Simulation summary

* (0001) surface of GaN with an F : top-Ga ratio of 3 : 4, ligand transfer F* + Hacac → acac* + HF, which hands acac to a top Ga atom (originally bonded to 3 N and 3 F), 1.40 nm² surface cell: rev-vdW-DF2//r²SCAN+rVV10 (remark: r2SCAN+rVV10 missed its lab check on barriers; a higher saddle may lie on the way; a more strongly bound state lies off this path; other bonds change too; the barrier may be largely the molecule's release from another site; the polar slab has an unscreened field) overall activation energy with desorption included, taken as the largest climb from any state to a later one 1.13 eV
* interstitial H near the interface of SiO2 on the polar faces of Al0.25Ga0.75N, 3.6 Å into the amorphous SiO2 from interface 1, the metal face, (0001), of Al0.25Ga0.75N against SiO2, bonded to 1 O at charge +1, bonded to 1 Si at charge -1: r2SCAN (remark: one site in one model; the defect moves or rebonds away from this site; not converged with the cell's size; its depth differs with its charge; the same calculation in HSE06 missed its lab check) spacing of the (q/q−1) and (q+1/q) charge transition levels, U_eff = ε(q/q−1) − ε(q+1/q), at q = 0 -2.88 eV
* hydroxylated wurtzite ZnO(0001), with 5.6 bridging OH per nm², ordered monolayer of the silanetriol C4H12O3Si (O-H* + R-Si(OH)3 → O-Si(OH)2R* + H2O, R = butyl), 3.7 molecules per nm², 2 per cell: rev-vdW-DF2 (remark: the polar slab has an unscreened field; the silanes aren't cross-linked; protons moved, so the layer isn't quite the equation's product; includes a rearrangement of the surface) tail gauche bond count 0 per cell, mean molecule–substrate bond count 2.5 per molecule, bond length ⟨r(Si_mol–O_surf)⟩ 1.67 angstrom, bond length ⟨r(O_mol–Zn_surf)⟩ 2.01 angstrom
* gas-phase protolysis Rh(EtCp)(cod) + CH3OH → Rh(CH3O)(cod) + EtCpH, EtCpH: 1-ethylcyclopentadiene, cod: 1,5-cyclooctadiene: ωB97X-D3(BJ) Rh–O internuclear separation for the new bond in the first-listed product 1.97 angstrom, Mayer bond index for the Rh-O bond formed in the first product 0.61, Hirshfeld partial charge on the Rh atom of the first product 0.34 e, H-C bond length in the second product (bond formed by the reaction) 1.11 angstrom, H-C Mayer BO (bond formed, product 2) 0.92
* sinoite (Si2N2O), point defect Ni(Si), charge -2, spin 1, about C1 symmetry, nucleus: Si with 1 O at 1.65 Å and 3 N at 1.65 to 1.75 Å, 3.04 Å from the atom with the most spin: HSE06 (remark: the isotropic part lacks core polarization) weakest principal silicon-29 hyperfine coupling 1.26 MHz, ²⁹Si principal hyperfine coupling constant (intermediate in magnitude) 1.90 MHz, silicon-29 hyperfine interaction along the principal axis of strongest coupling 2.83 MHz
* a 5-atom Au cluster on TiN(111), with a full layer of F in the places of the next N, lowest form found, unreacted with the surface: RPBE (remark: the same calculation in r2SCAN+rVV10 missed its lab check; a larger cell may hold a lower, longer shape; the program warned about an electronic state; a cluster changed between flat and heaped in this method; the heaped form may be barely stable, or a saddle; an idealized termination) formation energy per atom with respect to bulk metal 1.00 eV, mean adsorption energy per atom relative to free atoms (positive = exothermic) 1.46 eV
* (10-14) NiCl2 surface, reaction Ni* + 2 Cl* + 2 CH3COOH(g) → Ni vacancy + Ni(CH3COO)2(g) + 2 HCl(g) at a top Ni atom (originally bonded to 5 Cl), 1.44 nm² surface cell: ωB97M-V//r²SCAN+rVV10 (remark: r2SCAN+rVV10 missed its lab check on which materials etch; a structure isn't fully relaxed; another spin state is close in energy) overall reaction energy per atom removed 3.73 eV
* the gas-phase protolysis MoH2(O)Cl2 + H2 → MoH3(O)Cl + HCl: CCSD(T)//ωB97X-D3(BJ) (ωB97X-V for some structures) (remark: the same calculation in ωB97M-V missed its lab check on activation energies; its basis overbinds saddles with such heavy atoms, so the barrier is probably too low) activation enthalpy ΔH‡ at 298 K for the singlet pathway from isolated reactants 125.8 kJ/mol
* zinc blende ZnO with Na on 4.17% of the cation sites and Ga on 4.17% of the cation sites, stress-free, one quasi-random Zn44Na2Ga2O48 cell: r2SCAN (remark: not checked against measurements) a 4.567 angstrom
* adsorbed Mn monomer on compressively strained Rh(111) (1.5%, biaxial): r²SCAN+rVV10 (remark: this method missed its lab check on metal adatoms; the slab's magnetism may be an artefact) energy change on adsorbing an isolated atom on the surface (negative if bound) -3.687 eV
* fluorinated α-Al2O3(0001), θ(F) = 15.3 nm⁻², reaction Al* + 3 F* + N2H4(g) → Al vacancy + AlF3(N2H4)(g) at a top Al atom (originally bonded to 3 O and 3 F), 1.37 nm² surface cell: HSE06-D3(BJ)//r²SCAN+rVV10 (remark: not checked against measurements) overall reaction energy per atom removed 2.80 eV
* cubic BN (F-43m) with Se on 1.56% of the N sites (1.3×10²¹ cm⁻³), periodic array of neutral dopants, at the undoped r2SCAN lattice, no spin-orbit coupling: TASK on r²SCAN geometries (remark: not checked against measurements) scattering potential of the dopant for conduction electrons (product of cell volume and r.m.s. matrix element, wave vector change 1.74 Å⁻¹, 0.00 eV from the band edge) 58 eV Å³
* otherwise H-covered diamond(001)-2×1, reaction H(g) + F* → HF(g) (abstraction by a radical) at a surface C atom, a neighbouring C bears H, 1.01 nm² cell: r²SCAN+rVV10 ZPE(TS) − ZPE(adsorbed state) -0.01 eV, change in the transition-state energy on including ZPE, versus separated reactants 0.01 eV, ΔZPE_ads before reaction 0.02 eV, zero-point energy correction to the reaction energy from the separated reactants to the separated products 0.15 eV
* 4H-SiC, Be(Si)–Mg(Si) center, 4H, charge state -1, S = 1/2, hh configuration on the Si sublattice, approx. C1 symmetry: HSE06 (remark: may be spin-contaminated) total spin population on the Be atoms -0.02 electrons, total spin population on the C atoms 0.93 electrons, total spin population on the Mg atoms 0.08 electrons, total spin population on the Si atoms 0.02 electrons
* hexagonal ZnS (P63mc), hexagonal wurtzite, tensile loading parallel to [0001], cell otherwise free to deform: r2SCAN (remark: on a k-mesh that may miss the band edges) calculated band-gap energy at 0% tensile elongation 2.76 eV, calculated band-gap energy at 1% tensile elongation 2.69 eV, calculated band-gap energy at 2.5% tensile elongation 2.58 eV, calculated band-gap energy at 5% tensile elongation 2.38 eV, calculated band-gap energy at 7.5% tensile elongation 2.15 eV, calculated band-gap energy at 10% tensile elongation 1.92 eV
* cristobalite-like GeSe2 (I-42d), Cu on Ge's site: DD-RSH-CAM minimum Cu–Se interatomic distance in charge state -2 2.44 angstrom, magnitude of the Cu displacement from its lattice site for defect charge -2 0.01 angstrom
* Rh/m-HfO2(-111) (single adatom, clean surface): rev-vdW-DF2 (remark: the same calculation in r2SCAN+rVV10 missed its lab check on barriers; the adatom is only metastable, as it can enter the surface; the adatom is metastable, as it's lower once it enters or rearranges the surface; it may sink or react before it hops) adatom migration barrier for hopping in the most favorable direction 0.693 eV, hopping barrier in the direction with the second-lowest diffusion barrier 0.861 eV
* amorphous HfOF2, reaction Hf(acac)2* + F* + Sn(acac)2(g) → Hf(acac)3* + SnF(acac)(g) at a top Hf atom (originally bonded to 6 F), 1.39 nm² cell: rev-vdW-DF2//r²SCAN+rVV10 (remark: not checked against measurements; a state may be metastable; crowded by its periodic images; one site of one small amorphous model) ΔE_uptake of the ligand -0.23 eV
* non-crystalline In-Ga oxide of metal composition In:Ga = 1:5, O atom (bonded to 3 Ga; 3.36 Å from the defect) at an O vacancy holding one H (charge -1; as H on metal; the missing O was bonded to 1 In and 2 Ga; nearest metals In at 1.9 Å, Ga at 2.0 Å, Ga at 2.8 Å, Ga at 3.5 Å and Ga at 3.6 Å): r2SCAN (remark: such values missed their lab check; a learned potential made the glass; it may ionize in a larger cell; metals trap two of the electrons, and in HSE06 such forms are almost never as stable as charge +1) NQCC C_Q for ¹⁷O 5.03 MHz, quadrupolar asymmetry 0.58
* zinc-blende GaAs, C(As)–V(Ga) center, M_tot = 2 μ_B at q = -2, M_tot = 1 μ_B at q = -3: DD-r²SCAN (remark: the pair isn't bound at some charges) transition level ε(3-/2-) measured from the VBM 0.69 eV, transition level ε(3-/2-) measured down from the CBM 0.66 eV
* zb-Al0.67Sc0.33N:Ca,Hf with Ca on 8.33% and Hf on 8.33% of cation sites, σ = 0, single SQS configuration, Al24Sc16Hf4Ca4N48: r2SCAN (remark: not checked against measurements) energy difference from the wurtzite phase, E − E_wurtzite 136.1 meV per formula unit
* surface reaction Ru(CH3NC(CH3)NCH2)(ads) → Ru(ads) + CH3NC(CH3)NCH2(ads) on RuAl(110), Al/Ru-terminated: rev-vdW-DF2 (remark: this method missed its lab check; the saddle has no imaginary mode on a rigid slab) forward barrier E_a,fwd, referenced to the adsorbed reactant 0.80 eV
* (010)-oriented β-Ga2O3 with a hydroxylated surface (terminal OH: 5.8 × 10¹⁴ cm⁻², bridging OH: 5.8 × 10¹⁴ cm⁻²), C atom (in C2F3O2; bonded to 3 F and C) of the adsorbed product of the step OH* + CF3COOH → O2CCF3* + H2O, adsorbate coverage of 0.73 per nm²: r²SCAN on r²SCAN+rVV10 geometries (remark: the product may have lower forms) ground-state q_Bader(C) 1.90 e, final-state Bader charge of C, including the core-hole charge 0.93 e, core-hole-induced increase in the adsorbate's Bader electron count (overestimates CT) 0.13
* reaction Ni(CH2CHCH2)(Cp)* → Ni(CH2CCH2)(Cp)* + H* on Ni-terminated δ-Ni2Si(100) (axes b < a < c): harmonic transition-state theory on r²SCAN+rVV10//rev-vdW-DF2 (remark: the same calculation in rev-vdW-DF2 missed its lab check on barriers; an adsorbate's ring lies on the surface, and has nearly left its metal; the barrier may be too low, as DFT didn't follow the whole path; DFT didn't follow the whole path) log10 of the forward rate constant in s⁻¹ at 200 °C -1.2, log10 of the forward rate constant in s⁻¹ at 300 °C 1.3, log10 of the forward rate constant in s⁻¹ at 400 °C 3.1, log10 k_b (s⁻¹ per site, unit coverages) at 300 °C 3.5
* cubic Cu2O (Pn-3m), Cl(O)–Na(Cu) center, q = +1: r2SCAN (remark: such values missed their lab check, which had only other elements) initial-state Cu 2p core-level shift (CLS, binding-energy scale) from pristine bulk for one atom in the shell 4.8 Å from the defect center, higher in value of the shell's 2 site classes 0.68 eV, initial-state ΔBE(Cu 2p) vs. defect-free crystal (single atom at r = 5.9 Å from defect center) 0.78 eV
* amorphous InGaZnO_x (In/Ga/Zn molar ratio 5/1/6), O atom (neighbours Zn at 1.95 Å (which has 4 O), Zn at 2.01 Å (5 O), Zn at 2.04 Å (4 O), Zn at 2.07 Å (4 O)), quenched, defect-free, sample ID 5, 1 eV broadening applied, energy calibrant: measured ZnO peak: r²SCAN with half a core hole (remark: not checked against measurements; a learned potential made the glass) O K-edge absorption intensity at the top of peak 1 of 3 (as a cross section) 1.17 Mb, maximum cross-section σ_max of O K-edge absorption peak 2 of 3 1.20 Mb, σ_abs at the 3rd of 3 O K-edge peaks 0.35 Mb
* MoOCl4 adsorbed on Mo(321) precovered with 5.4 Al per nm², 1.11 nm² cell: rev-vdW-DF2 (remark: an adsorbed state may be short-lived; it may split as it lands) d_min(Mo_ads-Mo_surf) 2.54 angstrom, d_min(Cl–Al), adsorbate Cl to surface Al 2.30 angstrom, d_min(Cl–Mo), adsorbate Cl to surface Mo 2.53 angstrom, d_min(O–Al), adsorbate O to surface Al 1.87 angstrom, d_min(O–Mo), adsorbate O to surface Mo 2.31 angstrom, length of the longest Mo-Cl bond within the adsorbed species 2.74 angstrom
* amorphous InGaZnO_x (In/Ga/Zn molar ratio 1/2/1), O atom (bonded to 2 Ga and 1 Zn; 3.70 Å from the defect) at interstitial H (charge +1; as a hydroxyl; nearest metals In at 2.6 Å, Zn at 2.7 Å, In at 2.8 Å, Zn at 2.9 Å and In at 3.0 Å): r2SCAN (remark: such values missed their lab check; a learned potential made the glass) NQCC C_Q for ¹⁷O 4.83 MHz, quadrupolar asymmetry 0.61
* the reaction NH* → H* + N* on Ir(100): r²SCAN+rVV10//rev-vdW-DF2 (remark: not checked against measurements) ΔE_r (each adsorbed species calculated separately) 0.26 eV
* gaseous MnC12H17N3 in the saturated vapor over solid Mn2(C7H12N3)2(C5H5)2 (C7H12N3 has SMILES C1CN=C2[N-]CCCN2C1), molecular crystal, space group P-1, Z = 1 in the primitive cell: rev-vdW-DF2 (remark: this method missed its lab check on differences between like compounds; melting and decomposition are ignored; this method overstates metal-organics' vapor pressures, on average over tenfold; the crystal's bond lengths may be wrong, to judge by measurements; a very soft mode may overstate the entropy and pressure; this functional's sublimation energies depend on the pseudopotentials) mole fraction in the saturated vapor at a total pressure of 1 Torr 0.50
* layered hexagonal (held flat) AlN with Ca on 16.7% of the cation sites and Zr on 16.7% of the cation sites, clamped to the wurtzite phase's (0001) plane at +2% biaxial strain, one quasi-random Al32Ca8Zr8N48 cell: r2SCAN (remark: not checked against measurements) energy relative to the wurtzite film 207.7 meV per formula unit
* tetragonal ordered AlSb0.5As0.5 (P-4m2), point defect Hf(Al), alloy with an ordered atomic arrangement: r²SCAN+rVV10 with HSE06 band edges + a polaron self-interaction correction (remark: spin-orbit coupling matters here, and is left out; less sure for a partly filled d or f shell; this method missed its lab check) transition level ε(0/+) measured from the VBM 1.13 eV, donor ionization energy (0/+) 0.20 eV